Simulation summary

crystal & symmetry & functional & remark & energy of mixing from LuYIr6B4 and LuYIr6C4 in the P6/mmm structure [meV/atom] \\
\hline
LuYIr6B2C2 & P-6m2 & RPBE & doubtful: the cell and its end members may not have kept one structure & -6.401 \\